DFT results

crystal  space group  case  expt.  theory  remark  energy of formation [eV/atom]
LaGaO3  Pm-3m  -  -  DFT (PBEsol)  -  -2.73
η-Cu$_{2}$In  P6$_{3}$/mmc, No. 194  -  formation enthalpy = -24 kJ/mol (η)  DFT (PBEsol)  -  0.06
Al5P4As  R-3m  -  -  LAK  doubtful: it includes the strain energy of another functional's geometry  -0.23
As$_{6}$BiK$_{3}$Se$_{12}$  P$\bar{3}$, No. 147  -  -  MS1  doubtful: it includes the strain energy of another functional's geometry  -0.47
BeHgZn3Se5  C222  C2 order with 40% unlike pairs  -  PET-OMat-S (machine-learned potential)  -  -0.59
CuPb$_{4}$Se$_{2}$Te$_{3}$  I4mm, No. 107  -  -  r2SCAN+rVV10  -  -0.34
AlMnNiRh  Pmmm, No. 47  -  -  DFT (PBEsol)  -  -0.47
Ir$_{3}$Pd$_{5}$  P4/mmm, No. 123  -  -  TPSS  doubtful: it includes the strain energy of another functional's geometry  0.14
CoInSb  F$\bar{4}$3m, No. 216  -  -  RPA@r2SCAN  -  -0.03
PtSe$_{4}$W  C2/m, No. 12  -  -  rev-vdW-DF2  doubtful: it includes the strain energy of another functional's geometry  -0.17
HfS$_{8}$SiTiZr  I$\bar{4}$, No. 82  -  -  DFT (r2SCAN)  -  -1.28
trinickel silicide  Fm$\bar{3}$m, No. 225  -  Ni3Si (β', cubic, Pm-3m): formation enthalpy = -35.5 kcal/mol  SevenNet-l3i5 (machine-learned potential)  -  -0.40
CaFeH$_{6}$Sr  F$\bar{4}$3m, No. 216  -  -  hybrid DFT (HSE06)  -  -0.53
H6 Li1 Rb2 Sc1  Fm$\bar{3}$m, no. 225  -  -  DFT (PBEsol)  -  -0.30
HfMnNSn  Cmcm, No. 63  -  -  rVV10  -  -0.11
Cd$_{3}$Ga$_{2}$Sr  P6/mmm, No. 191  -  -  DFT (r2SCAN)  -  -0.20